Formula	Space group	Case	Functional	Local magnetic moment of the Ru defect atom, positive when parallel to the cell's total moment [μ_B]
ruthenium aluminide	Pm-3m	Ru_{Al}	DFT-PBEsol	1.11